1. Al3S4 in I41/amd, lead substitutional on aluminum (6-fold site), substituted fraction x = 1/12: r2SCAN meta-GGA (remark: doubtful: it includes the strain energy of another functional's geometry) substitution energy 1.53 eV
2. NbWTe4 in P-6m2, antimony substitutional on niobium, substituted fraction x = 1/4: rev-vdW-DF2 substitution energy 2.49 eV